Calculated properties

According to DFT-LDA, the (101) face of Ti5Se4 [I4/m, tetragonal] (6.5 Å film) has a WF of 3.5 eV.
At the HSE06 hybrid DFT level, the (110) face of NbTiSi4 [C2/m, monoclinic] (10.2 Å film) shows a WF of 3.6 eV.
According to r²SCAN+rVV10, the (100) face of Al2Ga2Ca [P4/nmm, tetragonal] (4.3 Å film) has a WF of 4.0 eV.
At the r²SCAN+rVV10+SOC level, the (10-11) face of Sn4AuPt2 [R-3m, rhombohedral] (11.3 Å film) shows a WF of 4.5 eV.
At the r²SCAN+rVV10 level, the (001) face of AgPd6Mn2 [C2/m, monoclinic] (7.8 Å film) (remark: not the ground state) shows a WF of 4.8 eV.
According to HSE06 hybrid DFT, the (100) surface of Ca2ScCu9 [C2/m] (12.2 Å film) has a WF of 3.2 eV.
According to TM, a two-dimensional crystal of Nb2PtS6 [C2/m, monoclinic] (2 layers) (remark: doubtful) has a WF of 5.6 eV.
According to BEEF-vdW, the (100) face of plutonium ditelluride (PuTe2) [P4/nmm, tetragonal] (10.9 Å film) has a WF of 5.0 eV.
According to rVV10, a sheet of FeNiSe4 [C2/m] (1 layer) has a WF of 5.3 eV.
At the DFT (PBEsol) level, the (001) face of GaRh5Y6 [Immm, orthorhombic] (21.7 Å film) shows a WF of 3.4 eV.
According to vdW-DF-cx, the (100) face of FeTi4 [I4/m, tetragonal] (7.1 Å film) has a WF of 3.6 eV.
At the DFT (PBEsol) level, the (010) face of Ni3K2Se4 [Fddd, orthorhombic] (10.4 Å film) shows a WF of 4.0 eV.
According to HSE06 hybrid DFT, the (100) face of Al5NbTi2 [I4/mmm, tetragonal] (9.8 Å film) has a WF of 4.2 eV.
According to r2SCAN meta-GGA, a (110) thin film of CuAuPd4 (about 12 Å thick, with Li for the outermost Au) has a WF of 4.6 eV.
At the HSEsol level, the (110) face of Cr5Mo4 [I4/mmm, tetragonal] (18.9 Å film) shows a WF of 4.9 eV.
According to mTASK, a two-dimensional crystal of zirconium monochloride (ZrCl) [P-3m1, trigonal] (3 layers) has a WF of 4.0 eV.
According to DFT (PBEsol), the (101) face of delta′-dititanium nitride [I41/amd, tetragonal] (11.2 Å film) has a WF of 2.9 eV.
According to SCAN+rVV10, the (0001) face of Rh2Cr [P63/mmc, hexagonal] (6.4 Å film) (remark: doubtful) has a WF of 4.8 eV.
At the HISS level, the (110) face of ThSi2-type yttrium disilicide [I41/amd, tetragonal] (13.8 Å film) shows a WF of 4.0 eV. Experimentally, YSi2 (phase not stated) has a work function of 3.26 eV.
At the r2SCAN meta-GGA level, a (100) thin film of AlB2P2As (about 9 Å thick (on the ordered crystal's own axes), with Sb for the outermost As) shows a WF of 4.8 eV.
According to HSE12, the (10-11) face of In3Se2 [R-3m, rhombohedral] (10.5 Å film) has a WF of 4.4 eV.
At the HSE06 hybrid DFT level, a (001) thin film of Cu4Pt (about 7 Å thick) shows a WF of 4.6 eV.
According to r2SCAN meta-GGA, a (110) thin film of tin arsenide (SnAs) (about 12 Å thick, with Ge for the outermost Sn) has a WF of 4.9 eV.
At the MS-B86bl level, the (110) face of AlPd2Y3 [P4/mmm, tetragonal] (9.8 Å film) shows a WF of 3.1 eV.